First-principles data

Task: estimate the HSE12s result for neutral nitrogen in an interstitial position in hexagonal HfPdZn4 (#191) (simulation box of 36 atoms).
Answer: DOS within ~0.4 eV of E_F 0.256 states/eV per atom

Task: estimate the vdW-DF3-opt2 result for cubic VW (#221).
Answer: DOS within ~0.4 eV of E_F 0.900 states/eV per atom

Task: estimate the r2SCAN+SOC result for bismuth replacing vanadium in trigonal CV2 (#164) (with 5.56% bismuth).
Answer: DOS within ~0.4 eV of E_F 0.513 states/eV per atom

Q: What does r2SCAN give for a neutral vacancy on the gallium sublattice (site 1 of 3) in orthorhombic Ba4Ga3Ge (#25) (simulation box of 32 atoms)?
A: The DOS within ~0.4 eV of E_F is 0.774 states/eV per atom.